Simulation summary

GGA-PBE predicts that the point defect In(Si) in B20 nickel monosilicide [P2_13, no. 198] (6.25% In) has a density of electronic states g(E) within roughly 0.4 eV on either side of the Fermi level of 0.376 states/eV per atom. GGA-PBE predicts that the (010) face of Ba2Sn [Pnma, no. 62] (8.5 Å film) has an average nearest-neighbor distance of 3.421 Å, a film thickness (nucleus to nucleus) of 6.874 Å and a smallest interatomic separation of 3.362 Å.